DFT results

Task: estimate the r2SCAN meta-GGA result for tetragonal Au3NiZr2 [#99].
Answer: E_f -0.60 eV/atom

Task: estimate the GGA-PBEsol result for Cd2Zn3Te2O3 [P1].
Answer: E_f -0.80 eV/atom

Q: What does BEEF-vdW give for Co5Ir2 [C2/m] (remark: doubtful: it includes the strain energy of another functional's geometry)?
A: The E_f is 0.10 eV/atom.

Q: What does PBEsol+D3(BJ) give for triclinic Na3BrI2 [#1] (ordered, space group P1, 50% unlike pairs) (remark: doubtful: it includes the strain energy of another functional's geometry)?
A: The E_f is -1.61 eV/atom.